DFT results

According to optB88-vdW//PBE0-D3(BJ), the gas-phase reaction SiCl3OCH(CH2N(CH3)2)(CH3) → CH3N(CH3)CH2C(CH3)O + SiHCl3 (remark: not checked against measurements) has a reaction enthalpy at 298 K of 163.0 kJ/mol.

At the ωB97M(2)//PBE0-D3(BJ) level, the gas-phase reaction TiI4 + NH3 → TiI3(NH2) + HI (remark: not checked against measurements) shows a reaction enthalpy at 298 K of 76.0 kJ/mol.

According to CCSD(T)//PBE0-D3(BJ), the gas-phase reaction PH2(NEtMe) → PH2(NHMe) + C2H4 (remark: not checked against measurements) has a reaction enthalpy at 298 K of 75.1 kJ/mol.

At the ωB97M(2)//PBE0-D3(BJ) level, the gas-phase reaction In(NMe2)3 + NH3 → In(NH2)(NMe2)2 + HNMe2 (remark: not checked against measurements) shows a reaction enthalpy at 298 K of -5.0 kJ/mol.

At the r2SCAN-D4//PBE0-D3(BJ) level, the gas-phase reaction Pb(OEt)2 → PbH(OEt) + MeCHO (remark: not checked against measurements) shows a reaction enthalpy at 298 K of 131.3 kJ/mol.

At the ωB97M-V//ωB97X-D3(BJ) level, the gas-phase oxidative addition RhCp + NH3 → RhH(NH2)Cp (remark: this method missed its lab check on transition metals' reaction enthalpies) shows an enthalpy of reaction at 298 K of -100.9 kJ/mol, a Gibbs free energy of reaction at 100 °C and 1 bar of -43.2 kJ/mol, a Gibbs free energy of reaction at 200 °C and 1 bar of -27.6 kJ/mol, a Gibbs free energy of reaction at 300 °C and 1 bar of -12.0 kJ/mol and a Gibbs free energy of reaction at 400 °C and 1 bar of 3.3 kJ/mol.

According to CCSD(T)//PBE0-D3(BJ), the gas-phase reaction SiI3N(C(CH3)(NCH3))(CH3) → SiI3NHCH3 + CH3NCCH2 (remark: not checked against measurements) has a reaction enthalpy at 298 K of 164.3 kJ/mol.

According to r2SCAN-D4//PBE0-D3(BJ), the gas-phase reaction YH3 + NH3 → YH2(NH2) + H2 (remark: not checked against measurements) has a reaction enthalpy at 298 K of -119.0 kJ/mol.

At the r2SCAN-D4//ωB97X-D3(BJ) level, the protolysis reaction Al(CH3)3(g) + HN(CH3)2(g) → Al(N(CH3)2)(CH3)2(g) + CH4(g) shows an enthalpy of reaction at 298 K of -103.9 kJ/mol.

According to optB88-vdW//PBE0-D3(BJ), the gas-phase reaction Al(CH3CH2CH2CH2)(CH3)2 → Al(C2H4)(CH3)2 + C2H5 (remark: not checked against measurements) has a reaction enthalpy at 298 K of 288.7 kJ/mol.

At the ωB97M-V//ωB97X-D3(BJ) level, the gas-phase reaction CH3CH2OH + cyclo[OSiH2OSiH2OSiH2OSiH2] → CH3CH2OSiH2OSiH2OSiH2OSiH2OH (second reactant: a molecular model of a siloxane ring of four Si; surface modeled: silica) (remark: not checked against measurements) shows an enthalpy of reaction at 298 K of -18.9 kJ/mol, a Gibbs free energy of reaction at 100 °C and 1 bar of 39.7 kJ/mol, a Gibbs free energy of reaction at 200 °C and 1 bar of 56.2 kJ/mol, a Gibbs free energy of reaction at 300 °C and 1 bar of 72.7 kJ/mol and a Gibbs free energy of reaction at 400 °C and 1 bar of 89.0 kJ/mol.

At the r2SCAN-D4//ωB97X-D3(BJ) level, the gas-phase conversion of ZrF4 to Zr(CH3O)F3 via protonolysis by CH3OH with release of HF (remark: the same calculation in ωB97M-V missed its lab check on transition metals' reaction enthalpies) shows an enthalpy of reaction at 298 K of 32.4 kJ/mol.